{"formula": "potassium neptunium bromide (K3NpBr6)", "sg": "P21/c", "xc": "r2SCAN+rVV10 shifted to the HSE06 gap", "onset of direct absorption at 1 per μm [eV]": 4.95, "calculated onset above band gap [eV]": 1.15, "onset of direct absorption at 10 per μm [eV]": 5.02, "direct absorption at 589 nm [per μm]": 0.00, "efficiency of an ideal solar cell 0.5 μm thick by direct absorption [%]": 0.0}
{"formula": "Sr2ScO3Cl", "sg": "P4/nmm", "xc": "r2SCAN shifted to the HSE06 gap", "onset of direct absorption at 1 per μm [eV]": 5.93, "calculated onset above band gap [eV]": 0.45, "onset of direct absorption at 10 per μm [eV]": 6.43, "direct absorption at 589 nm [per μm]": 0.00, "efficiency of an ideal solar cell 0.5 μm thick by direct absorption [%]": 0.0}
{"formula": "silver lead chloride (AgPb2Cl5)", "sg": "C2/c", "xc": "r2SCAN+rVV10 shifted to the HSE06 gap", "onset of direct absorption at 1 per μm [eV]": 3.96, "calculated onset above band gap [eV]": 0.45, "onset of direct absorption at 10 per μm [eV]": 4.59, "direct absorption at 589 nm [per μm]": 0.00, "efficiency of an ideal solar cell 0.5 μm thick by direct absorption [%]": 0.3}
{"formula": "BaLaCdNbO6", "sg": "P1", "xc": "r2SCAN shifted to the HSE06 gap", "onset of direct absorption at 1 per μm [eV]": 4.80, "calculated onset above band gap [eV]": 0.12, "onset of direct absorption at 10 per μm [eV]": 5.27, "direct absorption at 589 nm [per μm]": 0.00, "efficiency of an ideal solar cell 0.5 μm thick by direct absorption [%]": 0.0}